{"formula": "Ta5NbN3", "sg": "Cm", "case": "+1% biaxial strain in the (001) plane", "xc": "MACE-MPA-0 (machine-learned potential)", "energy relative to the unstrained cell [meV/atom]": 3.297, "mean in-plane stress, positive in tension [GPa]": 3.873}
{"formula": "Ti2CN", "sg": "P4/mmm", "case": "-1.6% uniaxial strain along [100]", "xc": "GFN1-xTB (tight binding)", "energy relative to the unstrained cell [meV/atom]": 2.410, "uniaxial stress, positive in tension [GPa]": -5.332}
{"formula": "Ba3ZrTi2O9", "sg": "P4/mmm", "case": "strained +4.5% in shear between [100] and [001]", "xc": "r²SCAN", "energy relative to the unstrained cell [meV/atom]": 9.646, "shear stress [GPa]": 5.116}
{"formula": "BiSbS2", "sg": "P3m1", "case": "biaxial ε_∥ = +1.2%, (0001) plane", "xc": "PET-OMat-S+D3(BJ) (machine-learned potential)", "energy relative to the unstrained cell [meV/atom]": 1.690, "mean in-plane stress, positive in tension [GPa]": 0.870}
{"formula": "α-Ga4GeO8", "sg": "C2/m", "case": "+6.75% shear strain between [010] and [001]", "xc": "PET-OMat-S+D3(BJ) (machine-learned potential)", "energy relative to the unstrained cell [meV/atom]": 13.14, "shear stress [GPa]": 5.506}
{"formula": "Bi2TiFeO6", "sg": "Amm2", "case": "-3% biaxial strain in the (001) plane", "xc": "MACE-MPA-0 (machine-learned potential)", "energy relative to the unstrained cell [meV/atom]": 16.18, "mean in-plane stress, positive in tension [GPa]": -5.361}
{"formula": "SrPbTi2O6", "sg": "I-42m", "case": "ε_biax = +2.25% in the (110) plane, all other strains zero", "xc": "SevenNet-0 (machine-learned potential)", "energy relative to the unstrained cell [meV/atom]": -1.637, "mean in-plane stress, positive in tension [GPa]": 2.948}
{"formula": "Zn3P2", "sg": "Ia-3", "case": "+3% biaxial strain in the (001) plane", "xc": "GGA-PBE", "energy relative to the unstrained cell [meV/atom]": 9.829, "mean in-plane stress, positive in tension [GPa]": 2.717}
{"formula": "ordered NaMg0.5Zn0.5As", "sg": "P-4m2", "case": "biaxial ε_∥ = -2%, (001) plane", "xc": "GGA-PBEsol", "energy relative to the unstrained cell [meV/atom]": 5.812, "mean in-plane stress, positive in tension [GPa]": -2.026}
{"formula": "LaCu3Pt2", "sg": "P6/mmm", "case": "-0.8% strain applied along the [1-100] axis", "xc": "PET-OMat-S (machine-learned potential)", "energy relative to the unstrained cell [meV/atom]": 0.380, "uniaxial stress, positive in tension [GPa]": -0.910}
{"formula": "ordered Sn0.5GeSi1.5N4", "sg": "C2", "case": "biaxial ε_∥ = -1%, (001) plane", "xc": "GGA-PBEsol", "energy relative to the unstrained cell [meV/atom]": 3.053, "mean in-plane stress, positive in tension [GPa]": -4.335}
{"formula": "cubic InN", "case": "biaxial ε_∥ = -2.4%, (001) plane", "xc": "PET-MAD-S 1.6 (machine-learned potential)", "energy relative to the unstrained cell [meV/atom]": 7.585, "mean in-plane stress, positive in tension [GPa]": -3.405}
{"formula": "zinc blende CdS", "case": "biaxial ε_∥ = -3%, (001) plane", "xc": "GGA-PBE", "energy relative to the unstrained cell [meV/atom]": 7.851, "mean in-plane stress, positive in tension [GPa]": -1.528}
{"formula": "ordered In0.25Ga0.25Al0.5P", "sg": "R3m", "case": "ε_biax = +1.5% in the (10-10) plane, all other strains zero", "xc": "MACE-MPA-0 (machine-learned potential)", "energy relative to the unstrained cell [meV/atom]": 6.127, "mean in-plane stress, positive in tension [GPa]": 2.865}
{"formula": "SnGeSi", "sg": "P3m1", "case": "-3% strain applied along the [11-20] axis", "xc": "PET-OMAD-S (machine-learned potential)", "energy relative to the unstrained cell [meV/atom]": 6.277, "uniaxial stress, positive in tension [GPa]": -2.635}
{"formula": "ordered In0.5Ga0.5AlO3", "sg": "R3", "case": "+4.5% axial strain along [1-100] at fixed cross-section", "xc": "GGA-PBE", "energy relative to the unstrained cell [meV/atom]": 20.60, "uniaxial stress, positive in tension [GPa]": 13.73}
{"formula": "LiBO2", "sg": "P21/c", "case": "-2.25% uniaxial strain along [001], other dimensions held", "xc": "GGA-PBEsol", "energy relative to the unstrained cell [meV/atom]": 1.349, "uniaxial stress, positive in tension [GPa]": -1.483}
{"formula": "wurtzite GaAs", "case": "biaxial ε_∥ = +2.4%, (0001) plane", "xc": "PET-OMat-S+D3(BJ) (machine-learned potential)", "energy relative to the unstrained cell [meV/atom]": 12.69, "mean in-plane stress, positive in tension [GPa]": 3.471}
{"formula": "ordered CdSe0.5Te0.5", "sg": "R3m", "case": "biaxial ε_∥ = +2%, (0001) plane", "xc": "SevenNet-l3i5 (machine-learned potential)", "energy relative to the unstrained cell [meV/atom]": 5.528, "mean in-plane stress, positive in tension [GPa]": 1.316}
{"formula": "ordered Mg0.25Zn0.75O", "sg": "P3m1", "case": "biaxial ε_∥ = -3.6%, (11-20) plane", "xc": "rigid-ion Morse (force field)", "energy relative to the unstrained cell [meV/atom]": 10.63, "mean in-plane stress, positive in tension [GPa]": -3.364}
{"formula": "W4GaAlC2", "sg": "P-6m2", "case": "+1% uniaxial strain along [0001]", "xc": "CHGNet 0.3.0 (machine-learned potential)", "energy relative to the unstrained cell [meV/atom]": 0.240, "uniaxial stress, positive in tension [GPa]": 0.599}
{"formula": "1T-HfS2", "sg": "P-3m1", "case": "-3% biaxial strain in the (0001) plane", "xc": "PBE+D3(BJ)", "energy relative to the unstrained cell [meV/atom]": 23.46, "mean in-plane stress, positive in tension [GPa]": -5.724}
{"formula": "LaYNb2O8", "sg": "C2", "case": "strained +3.38% in shear between [001] and [010]", "xc": "GGA-PBE", "energy relative to the unstrained cell [meV/atom]": 1.432, "shear stress [GPa]": 1.013}
{"formula": "MnPO4", "sg": "Cmcm", "case": "biaxial ε_∥ = -2%, (001) plane", "xc": "GGA-PBEsol", "remark": "doubtful: it includes the strain energy of another functional's geometry", "energy relative to the unstrained cell [meV/atom]": 5.342}
{"formula": "Hf2PtNiSn2", "sg": "R3m", "case": "biaxial ε_∥ = -0.75%, (0001) plane", "xc": "GGA-PBEsol", "energy relative to the unstrained cell [meV/atom]": 1.970, "mean in-plane stress, positive in tension [GPa]": -2.105}
{"formula": "quartz-type GaPO4", "case": "biaxial ε_∥ = -1.5%, (0001) plane", "xc": "GGA-PBE", "energy relative to the unstrained cell [meV/atom]": 1.823, "mean in-plane stress, positive in tension [GPa]": -1.097}
{"formula": "CrNi3Tl2Se4", "sg": "P-4m2", "case": "+1% strain applied along the [001] axis", "xc": "SevenNet-0 (machine-learned potential)", "remark": "doubtful: it relaxed to a cell whose proportions differ from the given one's by over 8%", "energy relative to the unstrained cell [meV/atom]": 0.138, "uniaxial stress, positive in tension [GPa]": 0.217}
{"formula": "WO3", "sg": "P4/nmm", "case": "+1.6% biaxial strain in the (001) plane, other dimensions held", "xc": "r²SCAN", "energy relative to the unstrained cell [meV/atom]": 11.64, "mean in-plane stress, positive in tension [GPa]": 8.582}
{"formula": "SnPb2S3", "sg": "Immm", "case": "ε_biax = +4.5% in the (001) plane, all other strains zero", "xc": "LAK", "energy relative to the unstrained cell [meV/atom]": 38.59, "mean in-plane stress, positive in tension [GPa]": 4.567}
{"formula": "LiAg3Rh2O6", "sg": "C2/m", "case": "+4.5% axial strain along [001] at fixed cross-section", "xc": "GGA-PBE", "remark": "doubtful", "energy relative to the unstrained cell [meV/atom]": 18.64}
{"formula": "TiWRu2", "sg": "P4/mmm", "case": "biaxial ε_∥ = -1.5%, (001) plane", "xc": "r²SCAN", "remark": "doubtful", "energy relative to the unstrained cell [meV/atom]": 8.451}
{"formula": "calcite-type AlBO3", "case": "ε_biax = +3% in the (0001) plane, all other strains zero", "xc": "PET-OMat-S (machine-learned potential)", "energy relative to the unstrained cell [meV/atom]": 27.43, "mean in-plane stress, positive in tension [GPa]": 16.82}